formula  space group  theory  remark  result
V5Pb  Cmmm  DFT-HSE06  -  atomic volume 14.6 Å^3/atom
SbNTe  P21/c  sX-LDA  doubtful: the cell isn't fully relaxed  theoretical E_g 0.90 eV